Computed values

We ran r2SCAN+rVV10 on InGaSSe (space group C2/m) (remark: without LO-TO splitting) and found that its maximum zone-center phonon frequency (no LO-TO splitting) is 314 cm⁻¹.
When the yttrium palladium phosphide YPdP (space group P63/mmc, hexagonal) is calculated with vdW-DF2 (remark: without LO-TO splitting), the maximum zone-center phonon frequency (no LO-TO splitting) is 266 cm⁻¹.
We ran DFT (PBEsol) on the indium aluminum molybdenum oxide InAlMo2O8 (space group P-3m1, trigonal) (biaxial ε∥ = -0.5%, (0001) plane) (remark: without LO-TO splitting) and found that its maximum zone-center phonon frequency (no LO-TO splitting) is 1000 cm⁻¹.
When the potassium actinium lead selenide KAcPb2Se4 (space group I4/mmm, tetragonal) is calculated with r2SCAN meta-GGA (remark: without LO-TO splitting), the maximum zone-center phonon frequency (no LO-TO splitting) is 191 cm⁻¹.
We ran PET-OMat-S (machine-learned potential) on the Pt-Pd-Zn compound Pt2Pd2Zn (space group Immm, orthorhombic) (remark: without LO-TO splitting) and found that its maximum zone-center phonon frequency (no LO-TO splitting) is 198 cm⁻¹.
When BeZn3S4 (space group P-43m) is calculated with DFT (PBEsol) (remark: without LO-TO splitting), the maximum zone-center phonon frequency (no LO-TO splitting) is 506 cm⁻¹.
We ran DFT (PBEsol) on the Rh-Cu-Al compound Rh2CuAl (space group I4/mmm, tetragonal) (at the lattice parameters of Pt2CuAl) (remark: without LO-TO splitting) and found that its maximum zone-center phonon frequency (no LO-TO splitting) is 275 cm⁻¹.
When POFCl2 (space group P21/c, monoclinic) (at p = 4 GPa) is calculated with r2SCAN+D3(BJ) (remark: without LO-TO splitting), the maximum zone-center phonon frequency (no LO-TO splitting) is 1333 cm⁻¹.
We ran DFT (PBEsol) on the platinum ruthenium nickel silicide PtRuNi2Si2 (space group P4mm, tetragonal) (remark: without LO-TO splitting) and found that its maximum zone-center phonon frequency (no LO-TO splitting) is 438 cm⁻¹.
When ZrTe2 (space group R-3m) (at 4.5 GPa) is calculated with HSE06+D3(BJ) (remark: without LO-TO splitting), the maximum zone-center phonon frequency (no LO-TO splitting) is 254 cm⁻¹.
When BaZrRhAl (space group F-43m) is calculated with PET-OMat-S (machine-learned potential) (remark: without LO-TO splitting), the maximum zone-center phonon frequency (no LO-TO splitting) is 224 cm⁻¹.
When In2Al2PSb3 (space group P3m1, trigonal) is calculated with DFT (PBEsol) (remark: without LO-TO splitting), the maximum zone-center phonon frequency (no LO-TO splitting) is 403 cm⁻¹.